- HfZr<sub>2</sub>SiO<sub>8</sub> (space group Pmm2, #25): mBJ m<sub>e</sub>* 0.52 mₑ
- Na<sub>2</sub>TiWO<sub>6</sub> (space group R3, #146), -1.5% uniaxial strain along [11-20]: HSE03 calculated lowest direct band-gap energy E<sub>dir</sub> 3.146 eV
- InGa2AsSb2 (space group Cm): DFT-PBEsol formation energy -0.12 eV per atom
- CuAl (space group Pm-3m, #221): BLYP DOS near E<sub>F</sub> (about ±0.2 eV) 0.305 states/eV per atom, average Fermi velocity 9.073 10⁵ m/s
- cesium hexaiodostannate double perovskite, +1% uniaxial strain along [001]: PET-OMAD-S (machine-learned potential) (remark: without LO-TO splitting) highest Γ-point phonon frequency 160 cm^-1
- SnPtS<sub>4</sub> (space group C2/m, #12), +1.5% biaxial strain in the (001) plane: DFT (LDA) m<sub>e</sub>* 0.40 mₑ
- In<sub>2</sub>Ga<sub>5</sub>AlN<sub>8</sub> (space group Cm, #8), +3% biaxial strain in the (100) plane: HSE06@PBE calculated VBM–CBM gap 2.21 eV
- MoZrS<sub>4</sub> (space group Cmmm, #65), at 2 GPa: PW91 DOS near E<sub>F</sub> (about ±0.2 eV) 0.757 states/eV per atom